Calculations on the gas-phase dissociative ionization e⁻ + AlCl(NEt2) → AlCl + NEt2⁺ (rearranged) + 2 e⁻ with ωB97M-V//ωB97X-D3(BJ) (remark: not checked against measurements) yield a thermodynamic threshold energy at 0 K of 6.73 eV.
With r2SCAN on PBEsol geometries, we obtain for interstitial F at the 1/2⟨110⟩ edge dislocation in elemental rhodium (Rh) (Fm-3m) (b = 1/2⟨110⟩, line direction ⟨112⟩, slip plane (111), defect spacing of 9.3 Å along the line) (remark: this method missed its lab check in other metals) an Eb to the dislocation, positive if attractive of 2.28 eV.
Calculations on substitutional Au next to substitutional B in elemental silicon (Si) (charge +1, spin 1/2, about C3v symmetry, nucleus: Au with 1 B at 2.23 Å and 3 Si at 2.51 Å, part of the defect, 2.23 Å from the atom with the most spin) with DD-PBE0 on HSE06 geometries (remark: sensitive to the k-mesh) yield a Voronoi spin population of the atom of 0.121 electrons.
With transition-state theory on r2SCAN+rVV10, we obtain for the reaction O-H* + SiCl4 → O-SiCl3* + HCl (first ligand exchange) on OH-terminated α-Al2O3(0001) with a bridging-OH coverage of 15.3 per nm² (cell cross-section 1.37 nm² parallel to the surface) (remark: this method missed its lab check on barriers) a log10 of the rate constant in s⁻¹ from the adsorbed state at 300 °C of 5.0 and a log10 of the rate constant in s⁻¹ from the adsorbed state at 400 °C of 6.0.
Calculations on the reaction OH* + Hacac → acac* + H2O (Hacac = acetylacetone (enol)) on amorphous MoO3 with 4.1 OH/nm² (model of the native oxide on Mo) (1.46 nm² supercell, gas pressure 10 Pa) with transition-state theory on r2SCAN+rVV10 (remark: this method missed its lab check on sticking probabilities; one patch of a glass that a learned potential made) yield a log10 of the reaction probability per surface collision at 250 °C of -1.0.
With scalar-relativistic r2SCAN, we obtain for the Kr + Te system (two neutral atoms in free space) (energetically most favorable electronic state identified) an E(HOMO) at a distance of 0.3 Å of -4.45 eV, an E(HOMO) at a distance of 0.35 Å of -3.31 eV, an E(HOMO) at a distance of 0.4 Å of -3.05 eV, an E(HOMO) at a distance of 0.45 Å of -3.44 eV, an E(HOMO) at a distance of 0.5 Å of -3.54 eV and an E(HOMO) at a distance of 0.6 Å of -4.31 eV.
Calculations on the He + Sr system (two neutral atoms in free space) (lowest state found, a positive value means Sr is the positive end of the dipole) with scalar-relativistic r2SCAN yield a dipole moment with the atoms 0.7 Å apart of 2.16 D, a dipole moment with the atoms 0.8 Å apart of 2.71 D, a dipole moment with the atoms 0.9 Å apart of 2.94 D, a dipole moment with the atoms 1 Å apart of 2.75 D, a dipole moment with the atoms 1.1 Å apart of 2.24 D and a dipole moment with the atoms 1.2 Å apart of 1.54 D.
With DFT-PBEsol, we obtain for CaNi4B (P6/mmm) (r2SCAN structure) an average carrier speed at the Fermi level of 3.36 ×10⁵ m/s.